Computed values

Within DFT (PBEsol), PdGaO2 in P63/mmc is found to have a minimum optical phonon frequency ω_min at the Γ point (imaginary modes negative) of 58.52 1/cm, a phonon-limited in-plane resistivity ρab at 300 K of 3.113 μΩ-cm, a phonon-limited electrical resistivity ρc at 300 K of 63.49 μΩ-cm, an electron-phonon coupling strength λ of 0.067 and a conduction-electron mean free path at 300 K of 54.49 nm.

Within DFT (PBEsol), tetragonal Ga3Y6Zn2Si in I4mm (on the lattice of Mg2Y6Ga3Si) is found to have a minimum optical phonon frequency ω_min at the Γ point (imaginary modes negative) of 69.90 1/cm.

Within PET-OMat-S (machine-learned potential), tetragonal TlTa3 in P4/mmm is found to have a minimum optical phonon frequency ω_min at the Γ point (imaginary modes negative) of 104.8 1/cm.

rhombohedral Zn3CdMgS5 in R3m (-1% biaxial strain in the (0001) plane) was studied in DFT (PBEsol), where its minimum optical phonon frequency ω_min at the Γ point (imaginary modes negative) equals 32.25 1/cm, its orientationally averaged electronic relative permittivity εr,∞ equals 5.717, its directionally averaged long-wavelength refractive index equals 2.391 and its birefringence n∥ − n⊥ relative to the optic axis equals 0.003.

Within PET-OMAD-S (machine-learned potential), wurtzite CdS in P63mc (-2.25% uniaxial strain along [1-100], other dimensions held) is found to have a minimum optical phonon frequency ω_min at the Γ point (imaginary modes negative) of 38.25 1/cm.

Within HISS, CsCl-type InRh (+0.8% biaxial strain in the (110) plane) is found to have a minimum optical phonon frequency ω_min at the Γ point (imaginary modes negative) of 168.2 1/cm.

Within PET-MAD-S 1.6 (machine-learned potential), rhombohedral ordered Hg0.8Mg0.2S in R3m is found to have a minimum optical phonon frequency ω_min at the Γ point (imaginary modes negative) of 18.25 1/cm, an isotropic average of the lattice thermal conductivity tensor at 300 K of 1.195 W/(m K), an in-plane (⊥ c) lattice thermal conductivity at 300 K of 1.495 W/(m K), a c-axis lattice thermal conductivity at 300 K of 0.595 W/(m K) and a mean κ_lat of the monoisotopic crystal at T = 300 K of 1.211 W/(m K).

Within r2SCAN meta-GGA, tetragonal Ru2SrGeAs in I4mm (+3% biaxial strain in the (001) plane) is found to have a minimum optical phonon frequency ω_min at the Γ point (imaginary modes negative) of 107.7 1/cm.

tetragonal Ru4Nb5Hf3 in I4/mmm (-1% uniaxial strain along [001]) was studied in SevenNet-l3i5 (machine-learned potential), where its minimum optical phonon frequency ω_min at the Γ point (imaginary modes negative) equals -30.03 1/cm.

Within DFT (PBEsol), Pt3Cd in Pm-3m (+1.6% biaxial strain in the (001) plane, other dimensions held) is found to have a minimum optical phonon frequency ω_min at the Γ point (imaginary modes negative) of 103.0 1/cm.

Within r2SCAN meta-GGA, Cd5S3Te2 in I-4m2 (-2.25% uniaxial strain along [001]) is found to have a minimum optical phonon frequency ω_min at the Γ point (imaginary modes negative) of 28.54 1/cm.

Cd3Mn2SeTe4 in I-4m2 was studied in PET-OMat-S+D3(BJ) (machine-learned potential) (remark: not the ground state), where its minimum optical phonon frequency ω_min at the Γ point (imaginary modes negative) equals 27.06 1/cm.